Calculated properties

Co3Si (space group P63/mmc), Ti substituting for Co, 1 in 18 / TM (remark: doubtful: it includes the strain energy of another functional's geometry) / substitution energy -0.69 eV
ordered Cu₄Sn₀.₅Ge₀.₅ (space group P422, No. 89) / rMS-RPBEl (remark: doubtful: it includes the strain energy of another functional's geometry) / formation energy referenced to the P4/nbm phases of Cu₄Ge and Cu₄Sn 19.32 meV/atom
TiTaFeCo (space group F-43m, No. 216), (110) surface, 6.3 Å thick / EAM (force field) / specific surface energy 1.97 J/m²
ordered Si₀.₅Ge₀.₃₁₂₅Sn₀.₁₈₇₅ (space group P1, No. 1) / r²SCAN / electronic DOS in a window of about ±0.4 eV centered on the Fermi energy 0.081 states/eV per atom